Q: What does HSE06 give for ordered ZrSe0.25S0.75 in I4mm (remark: doubtful)?
A: The mixing energy relative to ZrS and ZrSe in the P4/nmm structure is 20.08 meV atom⁻¹.